{"compound": "amorphous InGaZnO4", "system": "O atom (bonded to 2 In and 1 Ga; 2.60 Å from the defect) at an O vacancy (charge 0; the missing O was bonded to 3 In and 1 Zn; nearest metals In at 1.7 Å, Zn at 1.7 Å, In at 2.3 Å, In at 2.6 Å and Ga at 3.6 Å)", "method": "LAK on r2SCAN geometries", "remark": "such values missed their lab check; a learned potential made the glass", "NQCC C_Q for ¹⁷O [MHz]": 5.73}